First-principles data

* Co diffusion along the Σ27 (115)[1-10] symmetric tilt grain boundary in fcc Cu: r2SCAN meta-GGA (remark: this method missed its lab check) migration barrier of the pair of substitutional Co and a vacancy on Cu sites (along [1-10]) 0.59 eV, migration barrier of the pair of substitutional Co and a vacancy on Cu sites (along [55-2]) 0.81 eV, migration barrier of the Co interstitial or interstitialcy (along [1-10]) 0.45 eV